- LaCl3(10-10), reaction La(py)2* + 3 Cl* → La vacancy + LaCl3(py)2(g) (py = pyridine) at a top La atom (originally bonded to 8 Cl), 1.96 nm² cell: ωB97M-V//r2SCAN+rVV10 (remark: not checked against measurements; a state may be metastable) desorption energy of the etch product 4.77 eV
- ZrAu$_{4}$ (space group Pnma, orthorhombic), crystal structure from r2SCAN, cell edges b, a, c in order of increasing length: LAK mean Fermi velocity 5.47 ×10⁵ m/s
- amorphous indium gallium zinc oxide with an atomic ratio of In:Ga:Zn = 2:1:1, Ga atom (with a share of the trapped electrons; neighbours O at 2.01, 2.04, 2.05 and 2.13 Å; nearest metal Zn at 2.69 Å; 1.56 Å from the defect) at an O vacancy (charge 0; the missing O was bonded to 2 Ga and 1 Zn; nearest metals Zn at 1.5 Å, Ga at 1.6 Å, Ga at 2.3 Å, Ga at 2.5 Å and Ga at 3.4 Å): r2SCAN ΔSCF (remark: not checked against measurements; a learned potential made the glass) core-level Ga 2p binding-energy shift (relative to its element's mean in the defect-free film) -0.32 eV
- CoAl (cobalt aluminide) (space group Pm$\bar{3}$m, cubic), S$_{i}$ migration: r2SCAN+rVV10 + harmonic transition-state theory on rescaled r2SCAN geometries and vibrations (remark: not checked against measurements; run without spin, though r2SCAN would give the crystal moments; the small cell strains the interstitial, raising its energy; the small cell strains the saddle, raising its energy; most of the impurity would be trapped at vacancies, so a measured diffusivity would be lower) log10 of the diffusivity in m²/s (100 °C) -14.8, log10 of the diffusivity in m²/s (400 °C) -11.3, log10 of the diffusivity in m²/s (800 °C) -9.6, activation energy of diffusion (Arrhenius slope at 400 °C) 0.58 eV, log10 of the diffusion prefactor D0 in m²/s (400 °C) -6.9
- the gas-phase reaction Al(CH2CHCH2)(C2H5)2 → AlH(CH2CHCH2)(C2H5) + C2H4: PBE0-D3(BJ) (remark: a bond opens before this saddle, over an unknown barrier) magnitude of the transition state's imaginary frequency 610 cm-1, C-H distance in the transition state (breaking bond) 1.768 Å, Al-C distance in the transition state (breaking bond) 2.146 Å, Al-H distance in the transition state (forming bond) 1.664 Å
- surface-hydroxylated (0001) α-Al$_{2}$O$_{3}$ (areal density of bridging OH = 15.3 nm⁻²), O atom (in a molecule with no bond to the surface; bonded to H and C; accepting an H bond from O, donating an H bond to O) of intact adsorbed hexafluoroacetylacetone (enol), at a coverage of 0.73/nm²: PBEsol ΔSCF on r2SCAN+rVV10 geometries (remark: its lab check passed, but had no case like this; at best metastable, as a reacted form is lower; less sure, as electrons probably drifted into a level that the hole pulls down) core-level O 1s binding energy (from the vacuum level of the adsorbate-free surface, calibrated to one measured line) 539.09 eV, core-level O 1s binding-energy shift (relative to the substrate's own line) 4.75 eV
- gas-phase dissociation Si(nBu)Cl3⁻ → SiCl3⁻ + nBu: ωB97M-V//ωB97X-D3(BJ) (remark: not checked against measurements) dissociation energy at 0 K 1.21 eV
- CH$_{3}$-terminated amorphous SiO$_{2}$ (4.1 Si-CH$_{3}$ nm⁻²), C atom (in a molecule with no bond to the surface; bonded to 3 H and Hf) of intact adsorbed Hf(MeCp)2Me(OMe), at a coverage of 0.69/nm²: HSE06 ΔSCF on r2SCAN+rVV10 geometries (remark: not checked against measurements; one small patch, and a learned potential made the glass) core-level C 1s binding-energy shift (relative to C bonded to 3 H and Hf in gaseous Hf(MeCp)2Me(OMe)) -0.71 eV
- the gas-phase dissociation SiMeBr2⁺ → SiBr2 + CH3⁺: ωB97M-V//ωB97X-D3(BJ) (remark: not checked against measurements) dissociation energy at 0 K 4.63 eV
- gas-phase reaction WF5(NEt2) → WF5 + NEt2: PBE0-D3(BJ) (remark: not checked against measurements) bond dissociation enthalpy at 298 K 293.7 kJ/mol, reaction entropy at 298 K and 1 bar 214 J/(mol K)
- the gas-phase dissociative ionization e⁻ + TMCTS → C4H15O4Si4 (SMILES C[Si]1O[SiH](C)O[SiH](C)O[SiH](C)O1) + H⁺ + 2 e⁻, parent molecule: 2,4,6,8-tetramethylcyclotetrasiloxane: PBE0-D3(BJ)//ωB97X-D3(BJ) (remark: not checked against measurements) thermochemical threshold energy at 0 K 17.47 eV
- C solute at the (10$\bar{1}$2)[1$\bar{2}$10] symmetrical tilt grain boundary in hcp Ru, most compressed Ru substitutional site, solute coverage 1/0.69 nm⁻²: DFT-r2SCAN (remark: this method missed its lab check) segregation energy from an interstitial site in bulk Ru (negative if bound) 0.65 eV
- polar o-Hf$_{0.5}$Zr$_{0.5}$O$_{2}$ with 3.12% of the cations replaced by Sr and 1.56% of the O sites left vacant as compensation, (111) film, -3% biaxial strain, one Zr$_{16}$Hf$_{15}$SrO$_{63}$ SQS: r2SCAN+rVV10 mean Bader charge of Sr 1.58 e, mean Bader charge of Hf 2.72 e, mean Bader charge of Zr 2.68 e, mean Bader charge of O -1.35 e
- amorphous indium gallium zinc oxide with an atomic ratio of In:Ga:Zn = 3:1:2, Ga atom (neighbours O at 1.82, 1.83, 1.86 and 1.90 Å; nearest metal Ga at 3.13 Å), pristine structure from quench run 3: LAK ΔSCF on r2SCAN geometries (remark: not checked against measurements; a learned potential made the glass) core-level Ga 2p binding-energy shift (relative to its element's mean in the defect-free film) 0.15 eV
- RhSi (rhodium silicide) (space group Pnma, orthorhombic), (102) face, outer planes as cut: Si/Rh/Si/RhSi at depths of 0.0/0.3/0.4/0.8 Å, axes: 5.6 × 3.1 × 6.4 Å: RPBE//rev-vdW-DF2 (remark: not checked against measurements) work function 4.61 eV
- a Ta vacancy in a stack of monoclinic HfO2(001) between TaC(001) electrodes, in the electrode's outer plane at interface 1, at a site bonded to 5 C + 1 O, 7.5×10¹³ per cm²: DFT-HSE06 (remark: one site in one model; only its sign was checked against measurements) shift of the electron barrier (positive if the effective work function rises) 0.17 eV
- antiparallel bilayer of MoS2 in AbA CbC stacking, site order: bottom to top, uppercase = anion: DFT (LDA) (remark: not checked against measurements) energy relative to AbA BaB stacking 26.26 meV per unit cell, interlayer spacing between the facing atomic planes 3.006 Å, interlayer shear mode of rigid layers 17.4 cm-1, interlayer breathing mode of rigid layers 31.4 cm-1
- CoSi$_{2}$ (cobalt disilicide) (space group Fm$\bar{3}$m, cubic), W interstitial: DFT-r2SCAN (remark: not checked against measurements) solution energy (against bulk W) 0.81 eV
- alpha-quartz GeO2 (space group P3121), interstitial F: G0W0 from r2SCAN + r2SCAN relaxation energies (remark: a lower state may be missing; the host's gap may be too narrow; the carriers probably lie mostly on the host's atoms; not converged with the cell's size; not checked against measurements) transition level above valence band (+1/0) 2.69 eV, transition level above valence band (0/-1) 2.32 eV
- amorphous indium gallium zinc oxide with an atomic ratio of In:Ga:Zn = 2:3:1, Ga atom (neighbours O at 1.84, 1.85 and 1.96 Å; nearest metal Ga at 2.88 Å; 1.8 Å from the defect) with the most spin in its sphere at an O vacancy (charge +1; the missing O was bonded to 1 In and 2 Ga; nearest metals Ga at 1.8 Å, In at 2.3 Å, Ga at 2.6 Å, Ga at 3.4 Å and Ga at 3.8 Å): DFT-r2SCAN (remark: a learned potential made the glass; this form is never the stable one in HSE06) net s spin on the atom (in its PAW sphere) 0.126 electrons, net p spin on the atom (in its PAW sphere) 0.101 electrons, net d spin on the atom (in its PAW sphere) 0.004 electrons
- CF$_{3}$C(O)O adsorbed on the Ir (211) facet: rev-vdW-DF2 (remark: this method missed its lab check) formation energy (against H2O(g), CH4(g), HF(g) and H2(g)) 3.09 eV
- amorphous indium gallium zinc oxide with an atomic ratio of In:Ga:Zn = 10:1:1, O atom (bonded to 2 In and 1 Ga; 2.78 Å from the defect) at an O vacancy holding one H (charge -1; as H on metal; the missing O was bonded to 3 In; nearest metals In at 2.1 Å, In at 2.1 Å, In at 3.1 Å, In at 3.6 Å and Ga at 3.7 Å): DFT-r2SCAN (remark: not checked against measurements; a learned potential made the glass; it may ionize in a larger cell; metals trap two of the electrons, and in HSE06 such forms are almost never as stable as charge +1; includes a lasting rearrangement of the glass; without the cell's charged background, about 0.2 eV higher per unit of positive charge; with the core hole its sign may differ) initial-state O 1s binding-energy shift (relative to its element's mean in the defect-free film) 0.13 eV, initial-state O 1s binding-energy shift (relative to the same atom without the defect) 0.09 eV
- gaseous tungsten hexachloride (WCl6), Cl atom (bonded to W; one of 6 alike), free molecule: RPBE ΔSCF on r2SCAN+rVV10 geometries (remark: its lab check passed, but lacked some of these elements) core-level Cl 2p3/2 binding energy (from the vacuum level, calibrated to one measured line) 205.58 eV, core-level Cl 2p3/2 binding-energy shift (relative to Cl bonded to H in gaseous HCl) -1.81 eV
- β-Si3N4 (space group P63/m), Hf on Si's site, charge -1, spin 1/2, about Cs symmetry, nucleus: Si with 4 N at 1.68 to 1.78 Å, 2.9 Å from the atom with the most spin, mean of 2 alike: DFT-HSE06 (remark: the isotropic part lacks core polarization) principal ²⁹Si hyperfine value (smallest in size) 7.70 MHz, principal ²⁹Si hyperfine value (middle in size) 8.07 MHz, principal ²⁹Si hyperfine value (largest in size) -11.5 MHz